DFT results

| Crystal | Symmetry | Theory | Result |
|---|---|---|---|
| SnIn3Pt2Sr2 | Cm | r2SCAN | resistivity times mean free path along worst axis 24.3 ×10⁻¹⁶ Ω m² |
| InZr2N | P63/mmc | r2SCAN | resistivity times mean free path along worst axis 18.9 ×10⁻¹⁶ Ω m² |
| Sn3Eu2O8 | C2/m | r2SCAN | resistivity times mean free path along worst axis 236 ×10⁻¹⁶ Ω m² |
| NiFeCr | I4mm | r2SCAN | resistivity times mean free path along worst axis 44.7 ×10⁻¹⁶ Ω m²; spin polarisation of current 50 % |
| BaCu2BSe4 | I-42m | r2SCAN | resistivity times mean free path along worst axis 30.5 ×10⁻¹⁶ Ω m² |
| La3ThN4 | Cmmm | r2SCAN | resistivity times mean free path along worst axis 24.7 ×10⁻¹⁶ Ω m² |
| Rh2NiCo | P4/mmm | r2SCAN | resistivity times mean free path along worst axis 6.65 ×10⁻¹⁶ Ω m²; spin polarisation of current 9 % |
| Rh3NbZr4 | P4/mmm | r2SCAN | resistivity times mean free path along worst axis 31.3 ×10⁻¹⁶ Ω m² |